Calculated properties

DFT (PBEsol) gives Ni5Co2Fe5 (C2/m, no. 12) (sheared by +2.25% between the [010] and [001] axes) a density of states N(E) averaged over approximately EF ± 0.4 eV of 0.981 states/eV per atom, a spin polarization near the Fermi level of -43.34 %, a highest spin moment of any atom of 2.663 μB, an E_strained − E_unstrained of 2.299 meV per atom and a shearing stress of 3.039 GPa.
BLYP gives In2AgAu8 (C2/m, no. 12) a density of states N(E) averaged over approximately EF ± 0.4 eV of 0.291 states/eV per atom.
mBEEF predicts that TiSn3SSe7 (P3m1) has an effective mass of electrons of 0.84 m₀.
DFT (PBEsol) predicts that ZrTi7N4 (Amm2) (+2.4% uniaxial strain along [100], other dimensions held) has a density of states N(E) averaged over approximately EF ± 0.4 eV of 0.542 states/eV per atom, an E_strained − E_unstrained of 9.181 meV per atom and a uniaxial tensile stress (negative in compression) of 9.685 GPa.
hybrid DFT (HSE06) predicts that AlGaCu2Se4 (Aem2, no. 39) ((001) plane strained biaxially by +3.6%, remaining dimensions unchanged) has a theoretical Eg (direct) of 0.680 eV.
DFT (PBEsol) predicts that MnRb2CsO4 (I-4, no. 82) (remark: without LO-TO splitting) has a highest-frequency Γ mode without LO–TO splitting of 780 cm-1.
hybrid DFT (HSE06) predicts that K2Au4AsP (C2) (C2 order) (remark: doubtful: it includes the strain energy of another functional's geometry) has a total energy with respect to the I-4-ordered phase of 4.026 meV per atom.
hybrid DFT (HSE06) predicts that Sr3Ta2ZrO9 (P-3m1) has a theoretical energy band gap of 0.00 eV.